Q: What does DFT-PBEsol give for Ti segregated to the coincidence interface between W(001) and TiN(001) (interfacial solute density of one atom per 0.80 nm², 8:9 surface cells in coincidence at 45°, TiN side strained by -0.2% and -0.2%) (remark: not checked against measurements; an idealized interface, with no sites tried inside the TiN)?
A: The min E_seg vs. substitutional solute in bulk W (E_seg < 0: segregation favored) is -0.29 eV.